First-principles data

Task: estimate the r2SCAN result for the (100) surface of Y2MgGeO6 (space group P21/c).
Answer: surface energy γ 1.59 J/m²

Task: estimate the PBEsol result for the (101) face of LaCeNiCu2 (space group Cmcm).
Answer: surface energy γ 1.13 J/m²

Task: estimate the r²SCAN+rVV10 result for the (0001) surface of GeSbTe2I (space group P321).
Answer: surface energy γ 0.10 J/m²

Q: What does r²SCAN+rVV10 give for the (121) face of Sr2HfSe4 (space group Pbam)?
A: The surface energy γ is 0.67 J/m².